Compound; Space group; Functional; Remark; E_f [eV atom⁻¹]; expt.
Ga3AlP2Bi2; Amm2; PET-OMat-S (machine-learned potential); -; -0.10; -
PdNiSi4; R-3m; PBEsol; -; -0.35; -
Mg2SiS4; I-42m; r²SCAN+SOC; -; -1.30; -
MgS; F-43m; LDA; -; -1.44; MgS (Fm-3m): formation enthalpy -347 kJ/mol, or -1.8 eV/atom (298 K)
AuPd; P-6m2; RPA@r²SCAN; doubtful: it includes the strain energy of another functional's geometry; -0.05; -
La3In2Ge; P-3m1; r²SCAN; -; -0.68; -
ScLa2Ga3; P4/mmm; PET-OMat-S (machine-learned potential); -; -0.56; -
ordered Ta1.5Nb0.5Re; P4/mmm; SevenNet-0 (machine-learned potential); -; -0.28; -
NaScCuAgCl6; R3; HSE06; -; -1.57; -
Ta3NbHf2C6; P3m1; PBEsol; -; -0.81; -
Sr4InGa5Si2; Imm2; r²SCAN; -; -0.54; -
ordered Cu3Sn0.5Ge0.5; P-6m2; HSE06; -; -0.02; -
Li4Cu; I4/mmm; HSE06; -; 0.01; -
LaTi2Ga4; I4/mmm; SOGGA; -; -0.55; -
Ti3Rh; Cmcm; LDA; -; -0.47; -
Ba2In6BiSb; Amm2; HSE06; -; -0.40; -
BePb2SSe2; P-3m1; MS1; -; -0.32; -
Cd3HgZn3S7; R3m; PBEsol; -; -0.63; -
Ta2WV2C5; P3m1; optB88-vdW; doubtful: it includes the strain energy of another functional's geometry; -0.20; -
Ba3HfTiSnO9; P3m1; BLYP; -; -3.06; -
MgZnZrTiN4; P2/m; r²SCAN; -; -1.26; -
Ba3Sr3O2Se4; C2; r²SCAN; -; -2.36; -
YRuSi; P4/nmm; BEEF-vdW; -; -0.81; -
Cs2NaNbSe4; I-42m; PBEsol; -; -1.04; -
Pd2Au2Zn; I4/mmm; LDA; -; -0.31; -
SnZr3CGe3; P3m1; WC; doubtful: it includes the strain energy of another functional's geometry; 0.20; -
Zn4SSe2Te; Cmmm; r²SCAN; -; -0.45; -
WRu3; Pmm2; r²SCAN; -; -0.01; -
RbNaCdF6; P312; PET-MAD-S 1.6 (machine-learned potential); -; -2.08; -
In2NSb; Pmc2_1; MACE-MPA-0 (machine-learned potential); -; 0.13; -
ZnYSn2; P4/mmm; HSE06; -; -0.45; -
YNi4Ga; Cmmm; HSE06; -; -0.46; -